Computed values

Task: estimate the DFT-r2SCAN result for Ag3Cd2BiO6 [C2/m, monoclinic] ((010) in-plane biaxial strain of -2%).
Answer: atomic volume 15.4 Å³/atom

Task: estimate the vdW-DF-cx result for RbIrS2 [R-3m].
Answer: atomic volume 20.7 Å³/atom

Q: What does DFT-r2SCAN give for LiCa2PSe [P4/mmm, tetragonal]?
A: The atomic volume is 26.2 Å³/atom.

Task: estimate the DFT-PBEsol result for AlSb2O4Br [P4/mmm, tetragonal].
Answer: atomic volume 14.3 Å³/atom

Task: estimate the DFT-r2SCAN result for NaSnAs [P3m1, trigonal].
Answer: atomic volume 27.5 Å³/atom

Task: estimate the DFT-HSE06 result for Sr2Ag3In [Cm, monoclinic] (at p = 3 GPa).
Answer: atomic volume 25.7 Å³/atom

Task: estimate the DFT-r2SCAN result for ordered Sc0.25Ga0.25Al0.5N [Pmm2, orthorhombic] ((001) in-plane biaxial strain of +1.5%).
Answer: atomic volume 11.8 Å³/atom

Task: estimate the DFT (LDA) result for Zr2MoIn [P4/mmm].
Answer: atomic volume 19.2 Å³/atom

Q: What does r2SCAN+D3(BJ)-ATM give for SrPtSO6 [P312, trigonal]?
A: The atomic volume is 12.3 Å³/atom.

Task: estimate the MACE-MPA-0 (machine-learned potential) result for Fe3CoPd2 [P4/mmm].
Answer: atomic volume 13.3 Å³/atom

Q: What does DFT-PBEsol give for ordered NbMo2.5W0.5 [I4/mmm, tetragonal]?
A: The atomic volume is 15.8 Å³/atom.

Task: estimate the DFT (LDA) result for K2SnNbO6 [Fm-3m, cubic].
Answer: atomic volume 12.7 Å³/atom

Q: What does DFT-r2SCAN give for La3AlC [Pm-3m, cubic]?
A: The atomic volume is 28.4 Å³/atom.

Q: What does rVV10 give for AgHS [Aem2]?
A: The atomic volume is 18.8 Å³/atom.

Q: What does rVV10 give for ZrTeSeCl2 [Cm, monoclinic]?
A: The atomic volume is 27.2 Å³/atom.

Q: What does vdW-DF2 give for K2MgGeS4 [I-42m, tetragonal]?
A: The atomic volume is 25.7 Å³/atom.